Calculated properties

## CpIr(COD)/CH3CH2I/H2 thermal ALD process for Ir on Ir(111), doses: 10 Pa for 2 s then 100 Pa for 10 s then 100 Pa for 10 s, with 5 s purges, cod: 1,5-cyclooctadiene
a mean-field microkinetic model on rev-vdW-DF2 (worse than guessing on published processes) results
remark: this model missed its lab check; the model has no sink for the precursor's carbon, so any that stays limits growth; self-limited growth, with solid C favoured
net Ir growth per cycle (400 °C): 0.90 atoms/nm²